reaction Mo((CH3)3CN)2* → Mo(CH3C(CH2)(CH3)N)((CH3)3CN)* + H* on Mo(110) / optB88-vdW//rev-vdW-DF2 (remark: the same calculation in rev-vdW-DF2 missed its lab check; a ligand is bound by another atom than usual) / activation energy from the adsorbed reactant 0.74 eV
the reaction RuO(OH)* → RuO* + OH* on Ru(10-15) / r²SCAN+rVV10//rev-vdW-DF2 (remark: the same calculation in rev-vdW-DF2 missed its lab check; the barrier may be too low, as DFT didn't follow the whole path) / activation energy from the adsorbed reactant 0.30 eV